DFT results

gaseous NiCl2(NH3)⁻, doublet, anion of: amminedichloronickel by ωB97X-D3(BJ) → spin population on the ammine ligand from Hirshfeld analysis 0.03